Computed values

NbO₁₀P₂Sb in P4mm, (001) plane strained biaxially by -1.6% by GGA-PBEsol (remark: without LO-TO splitting) → highest phonon wavenumber at q = 0 (without LO–TO splitting) 1192 cm^-1
cadmium mercury selenide (Cd₅HgSe₆) in P3m1 by r²SCAN → computed band gap Eg 0.60 eV